DFT results

Compound, Symmetry, Case, Method, Remark, Result
zircon-type ZrSiO4, -, "diffusion of interstitial Ti, q = +4", RPA+ on HSE06's orbitals, "In r2SCAN a form with the displaced host atom further from the guest, or the host further rearranged, lies up to 0.6 eV below the lowest compact form; this method missed its lab check", ΔE_m ([0 0 1] direction) 0.67 eV
Zr(PO4)F, C2/c, O on F's site, DFT-HSE06, further charges may be stable, ε(0/−1) − E_v 0.67 eV; E_c − ε(0/−1) 5.46 eV
3C-SiC, "F-43m, no. 216", "interstitial Co (Co_i), under the most favorable growth conditions for the defect", r2SCAN with HSE06 band edges, -, defect formation energy at mid-gap 4.72 eV
Cd2Sn2AsP3, "C2, no. 5", "vacancy on the As sublattice (VAs), under the most favorable growth conditions for the defect", r2SCAN+rVV10 with HSE06 band edges, further charges may be stable, "formation energy (charge 0, Fermi level at VBM) 1.37 eV; formation energy (charge -1, Fermi level at VBM) 1.97 eV"
(100)-oriented cubic Laves phase LuAl2 surface, "Fd-3m, no. 227", "terminated by half a plane of Lu, with 2 Al beneath", DFT-r2SCAN, -, Δz of surface Lu (positive away from the slab center) -0.12 Å
stannite Cu2HgSnTe4, -, N at the Te position (NTe), r2SCAN+rVV10 with HSE06 band edges, -, ε(0/−1) − E_v 0.02 eV; E_c − ε(0/−1) 0.36 eV
Ta2Pt3Se8, "Pbam, no. 55", Mo at the Ta position (MoTa), r2SCAN with HSE06 band edges, further charges may be stable, ε(+1/0) − E_v 0.81 eV; E_c − ε(+1/0) 0.36 eV
Y4.5In1.5WO12, "R-3, no. 148", random solid solution, DFT-r2SCAN, -, mixing enthalpy ΔH_mix 8.6 meV atom⁻¹; Ω (regular solution model) 0.145 eV per shared site; mass per unit volume 6.24 g/cm³; relative volume of mixing ΔV_mix/V_Vegard 0.6 %